SnGe6Si (Cm, No. 8) by LDA -> density of states N(E) averaged over approximately EF ± 0.4 eV 0.067 states/eV per atom
Ni2Au3CuSn6 (P-3m1, No. 164), neutral tin vacancy (site 1 of 3), cell size N_atoms = 36 by HISS -> density of states N(E) averaged over approximately EF ± 0.4 eV 0.312 states/eV per atom
PtPbAsO6 (P312, No. 149) by WC -> density of states N(E) averaged over approximately EF ± 0.4 eV 0.388 states/eV per atom
Pd5Se8 (I-4m2), neutral Se interstitial, 26-atom cell by r2SCAN -> density of states N(E) averaged over approximately EF ± 0.4 eV 0.411 states/eV per atom
Ti2Sn2SSe7 (P1, No. 1), neutral selenium vacancy (site 4 of 5), cell size N_atoms = 36 by HSE06+D3(BJ) -> density of states N(E) averaged over approximately EF ± 0.4 eV 0.150 states/eV per atom
MgPd3Au12 (P4/mmm, No. 123) by PBEsol -> density of states N(E) averaged over approximately EF ± 0.4 eV 0.334 states/eV per atom
AgSn2Sb3 (Cc, No. 9), neutral antimony vacancy (site 3 of 3), cell size N_atoms = 36 by PBEsol -> density of states N(E) averaged over approximately EF ± 0.4 eV 0.248 states/eV per atom
Sc4Pt2PdCu (R-3m, No. 166) by HSE12s -> density of states N(E) averaged over approximately EF ± 0.4 eV 0.480 states/eV per atom